Formula; Space group; Case; Theory; Remark; Result
rhombohedral bismuth; R-3m, No. 166; -; PW91; doubtful; N(E) within ~0.4 eV of E_F 0.201 states/eV per atom
Ba4FeNiO8; Pc, No. 7; -; PBE; -; "N(E) within ~0.4 eV of E_F 0.336 states/eV per atom; spin polarisation in the vicinity of the Fermi level 51.32 %; largest on-site spin moment 2.446 μ_B"
TiHf2NbO8; Cmm2; +3% shear strain between [001] and [100]; vdW-DF2; doubtful; "N(E) within ~0.4 eV of E_F 0.319 states/eV per atom; spin polarisation in the vicinity of the Fermi level 56.27 %"
iron aluminate spinel; -; -; PBEsol; doubtful; N(E) within ~0.4 eV of E_F 0.401 states/eV per atom